Simulation summary

Calculations on the tetragonal In₂PtSc(100) surface (I4/mmm) (6.7 Å thick layer) with r²SCAN yield an E_vac − EF of 4.1 eV. With BEEF-vdW, we obtain for the tetragonal CMoTi(110) surface (I4₁md) (7.5 Å thick layer) an E_vac − EF of 3.8 eV. Calculations on a 2D slab of trigonal SiTe (P-3m1) (4-layer slab) with LDA (remark: doubtful) yield an E_vac − EF of 3.9 eV. With SCAN+rVV10, we obtain for the (101) surface of MgTi (P4/nmm) (10.9 Å film) an E_vac − EF of 3.7 eV. With HSE, we obtain for the tetragonal AuCo₂Zr₂(101) surface (P4/mbm) (10.3 Å thick layer) an E_vac − EF of 3.5 eV. With HISS, we obtain for a (11-20) slab of C₂TaW (ca. 7 Å thick, outermost tantalum exchanged for niobium) an E_vac − EF of 4.2 eV. With GGA-PBEsol, we obtain for the neutral point defect Va_Si (4-fold site) in a sheet of Si₂Te₃ (calculated in a cell of 30 atoms) an E_vac − EF of 4.6 eV. With v2-sregTM, we obtain for the tetragonal PtSi₂Zr₂(100) surface (P4/mbm) (12.7 Å thick layer) an E_vac − EF of 3.6 eV. With r²SCAN, we obtain for a (010) slab of AgAuCuSn (film thickness ~9 Å, plane indexed on the ordered lattice, Pd replacing the outermost Ag atoms) an E_vac − EF of 4.7 eV. Calculations on the trigonal Co₃FePd₂(11-20) surface (P3m1) (3.9 Å thick layer) with LDA yield an E_vac − EF of 4.7 eV. With GGA-PBEsol, we obtain for the hexagonal Al₆La₂Zn₃(10-10) surface (P-62m) (13.4 Å thick layer) an E_vac − EF of 3.8 eV. Calculations on the cubic LiRuSiTa(110) surface (F-43m) (19.1 Å thick layer) with r²SCAN-L yield an E_vac − EF of 3.6 eV. Calculations on the (110) surface of TiV2Mo (Fm-3m) (8.6 Å film) with r²SCAN yield an E_vac − EF of 4.5 eV. Calculations on the tetragonal AsLa₂Sb(110) surface (P4/mmm) (15.7 Å thick layer) with r²SCAN yield an E_vac − EF of 3.9 eV. Calculations on the tetragonal PtRh₂Ru(100) surface (I-4m2) (5.7 Å thick layer) with HSE yield an E_vac − EF of 5.0 eV. Calculations on the (110) surface of WRh (P4/mmm) (5.8 Å film) with GGA-PBEsol yield an E_vac − EF of 4.7 eV. Calculations on the (0001) surface of Rh2Al3 (P-3m1) (10.2 Å film) with rev-vdW-DF2 yield an E_vac − EF of 4.6 eV. Calculations on the (100) surface of Pt4Cu3Al (C2/m) (9.9 Å film) with r²SCAN+SOC yield an E_vac − EF of 5.0 eV. With HISS, we obtain for the monoclinic Fe₄GaZn(110) surface (C2/m) (10.5 Å thick layer) an E_vac − EF of 3.7 eV. Calculations on the orthorhombic Ir₃Mg₂Zr(010) surface (Cmmm) (20.1 Å thick layer) with GGA-PBEsol yield an E_vac − EF of 4.5 eV. With BEEF-vdW, we obtain for the (11-20) surface of Hf3Co2NiSi3 (P3m1) (7.9 Å film) an E_vac − EF of 4.1 eV. Calculations on the cubic CaGeLi₂(110) surface (Fm-3m) (13.9 Å thick layer) with GGA-PBEsol (remark: doubtful) yield an E_vac − EF of 2.9 eV. With MVS, we obtain for the tetragonal CoSi₂Ti₂(100) surface (P4/mbm) (11.8 Å thick layer) an E_vac − EF of 4.1 eV. Calculations on the tetragonal FePtSc₂(110) surface (P4/mmm) (11.2 Å thick layer) with r²SCAN+rVV10 yield an E_vac − EF of 3.7 eV.